Simulation summary

## Cu$_{3}$Se$_{8}$ [R$\bar{3}$]
r2SCAN results
g(E$_{F}$): 0.77 per eV per atom

## NiPdSb$_{6}$ [C2/m]
r²SCAN+rVV10 results
g(E$_{F}$): 0.58 per eV per atom